DFT results

formula; case; method; total carbon spin population [electrons]; total hafnium spin population [electrons]; total nitrogen spin population [electrons]; total silicon spin population [electrons]
β-Si3N4; Hf at the Si position paired with C at the Si position, -1 charge state, S = 1/2, symmetry close to Cs; DD-PBE0 on HSE06 geometries; 0.63; 0.03; 0.22; 0.12